First-principles data

Task: estimate the HSE06 result for a neutral Sb vacancy defect (Vac_{Sb}) in rock-salt LaSb (Fm-3m, #225) (simulation box of 32 atoms).
Answer: density of states N(E) averaged over approximately EF ± 0.4 eV 0.257 states/eV per atom

Task: estimate the HSEsol result for Ba substituting for La (14-fold site) in La5AgPb3 (P63/mcm) (1 in 20).
Answer: density of states N(E) averaged over approximately EF ± 0.4 eV 0.695 states/eV per atom

Task: estimate the HSE06 result for substitutional Co on the Ru site (Co_{Ru}) in Ta2RuPt (I4/mmm, #139) (1-in-8 replacement).
Answer: density of states N(E) averaged over approximately EF ± 0.4 eV 0.582 states/eV per atom

Q: What does AM05 give for substitutional Sn on the In site (Sn_{In}) in ZrIr2In (I4/mmm, #139) (1-in-8 replacement)?
A: The density of states N(E) averaged over approximately EF ± 0.4 eV is 0.272 states/eV per atom.